Simulation summary

The reaction Ru(chd)(CO)3 → C9H7O3Ru* + H* (by C-H scission; Ru(chd)(CO)3 = tricarbonyl(1,3-cyclohexadiene)ruthenium) at a full inhibitor layer of butanethiol (bound by BuSH → C4H9S* + ½ H2; 5.7 per nm²), less one molecule per cell, on bare Ru(0001) (1.57 nm² cell) was studied in r²SCAN+rVV10 (remark: an unconfirmed saddle), where its C–H distance between the reacting atoms in the transition state equals 1.81 angstrom, its H–Ru distance between the reacting atoms in the transition state equals 1.80 angstrom and its C–Ru distance between the reacting atoms in the transition state equals 3.45 angstrom.
The reaction Hf(NMe2)4 → C8H23HfN4* + H* (by C-H scission; Hf(NMe2)4 = tetrakis(dimethylamido)hafnium) at a full inhibitor layer of pyrrole (bound by pyrrole → C4H4N* + ½ H2; 4.7 per nm²), less one molecule per cell, on bare W(110) surface (cell footprint 1.48 nm²) was studied in r²SCAN+rVV10, where its C–H distance between the reacting atoms in the transition state equals 1.78 angstrom, its H–W distance between the reacting atoms in the transition state equals 1.85 angstrom and its C–W distance between the reacting atoms in the transition state equals 2.80 angstrom.